Calculated properties

According to r2SCAN ΔSCF, Be on Ga's site next to interstitial H in zinc-blende GaAs (F-43m) (charge 0, atom: Be with 3 As at 2.22 to 2.23 Å, part of the defect) (remark: such values missed their lab check, which had only other elements; one k-point can split like atoms by about 0.3 eV) has a Be 1s BE shift referenced to the beryllium-on-gallium defect with charge -1 of 0.66 eV. According to PBEsol ΔSCF on r2SCAN geometries, a defect pair of a Ge substitutional on Ga and a Be substitutional on Ga in alpha-gallium nitride (charge 0, atom: Be with 4 N at 1.79 to 1.93 Å, part of the defect) (remark: such values missed their lab check, which had only other elements) has a Be 1s BE shift referenced to the beryllium-on-gallium defect with charge -1 of 0.51 eV.